Calculated properties

We ran CCSD(T)//ωB97X-D3(BJ) on the gas-phase insertion TiCpCl3 + SiH2 → Ti(SiH2Cl)CpCl2 (remark: the same calculation in ωB97M-V missed its lab check on transition metals' reaction enthalpies) and found that its ΔH_rxn at 298 K is -184.8 kJ mol⁻¹.
When the gas-phase reaction SiCl3(CH2CH2CH3) + cyclo[CH2SiH2CH2SiH2] → SiCl2(CH2CH2CH3)(CH2SiH2CH2SiH2Cl) (second reactant: a molecular model of a carbosilane ring of two Si; surface modeled: a low-k organosilicate) is calculated with PW6B95-D3(BJ)//ωB97X-D3(BJ) (remark: not checked against measurements), the ΔH_rxn at 298 K is -100.1 kJ mol⁻¹.